{"formula": "ZrCl4 adsorbate on non-crystalline SiO2 with an areal density of 4.1 Si-CH3 groups per nm²", "case": "molecular adsorption, coverage 0.69 nm⁻²", "xc": "ωB97M-V//r2SCAN+rVV10", "remark": "not checked against measurements; one small patch, and a learned potential made the glass; at best metastable, as a reacted form is lower in r2SCAN+rVV10", "adsorption energy (negative if bound) [eV]": -1.08}
{"formula": "HBr adsorbed on silicon (100)-(2×1) with one OH and one H on every dimer, the OH groups lined up on the same side of the row", "case": "molecular adsorption, coverage 0.85 nm⁻²", "xc": "r2SCAN+rVV10", "remark": "not checked against measurements; at best metastable, as a reacted form is lower in r2SCAN+rVV10", "adsorption energy (negative if bound) [eV]": -0.51}
{"formula": "Si(OEt)4 adsorbed on hydroxylated monoclinic HfO2(-111), with 2.3 terminal OH and 2.3 bridging OH per nm²", "case": "molecular adsorption, coverage 0.76 nm⁻²", "xc": "HSE06-D3//r2SCAN+rVV10", "remark": "not checked against measurements", "adsorption energy (negative if bound) [eV]": -2.73}
{"formula": "SiMe2(OMe)2 adsorbed on hydroxylated α-Al2O3(0001), with 15.3 bridging OH per nm²", "case": "molecular adsorption, coverage 0.73 nm⁻²", "xc": "r2SCAN+rVV10", "remark": "not checked against measurements", "adsorption energy (negative if bound) [eV]": -0.79}
{"formula": "C2H6 on H-covered Ru(0001) (θ_H = 1 ML, fcc hollows)", "case": "molecular adsorption, coverage 0.99 nm⁻²", "xc": "rev-vdW-DF2", "remark": "not checked against measurements", "adsorption energy (negative if bound) [eV]": -0.20}
{"formula": "atomic H adsorbed on hydroxylated bixbyite Y2O3(111), with 3.1 bridging OH per nm²", "case": "coverage 0.52 per nm²", "xc": "RPBE-D3//r2SCAN+rVV10", "remark": "not checked against measurements", "adsorption energy (negative if bound) [eV]": -1.36, "adsorption energy relative to ½ H2 [eV]": 0.93}